Simulation summary

Compound & System & Theory & Hydrogen-bond number NHB (donor: outer waters, acceptor: solute) \\
\hline
[Hf(C₆H₈N₃O₂)(OH)₃(H₂O)] in water & capped octahedral, singlet, ligand bound by 1 amine N, 1 carboxyl O and 1 ring N, protonated at ring N; ligand, in any protonation state: L-histidinate & B3LYP-D4/C-PCM with 12 explicit outer waters & 7 \\